With PBEsol, we obtain for the (010) surface of Bi3SbSeTe5 [Cm] (6.5 Å film) an E_vac − E_VBM of 4.85 eV. With PBE, we obtain for ordered Nb0.5Ta0.5(100) [Cmmm] (6.5 Å thick layer) a theoretical bandgap of 0.00 eV.